amorphous InGaZnO4, O atom (neighbours Ga at 1.84 Å (which has 3 O), Zn at 1.95 Å (5 O), Zn at 1.98 Å (5 O); 2.53 Å from the defect) at an O vacancy (charge 0; the missing O was bonded to 1 In, 1 Ga and 2 Zn; nearest metals Ga at 1.5 Å, Zn at 1.7 Å, In at 2.3 Å, Zn at 2.6 Å and Zn at 3.3 Å)
functional: LAK with a full core hole on r²SCAN geometries
remark: such values missed their lab check; a learned potential made the glass
shift in the O K-edge absorption threshold with respect to the same atom without the defect: -0.17 eV
O K-edge XAS centroid shift vs. the same atom in the defect-free structure: 0.12 eV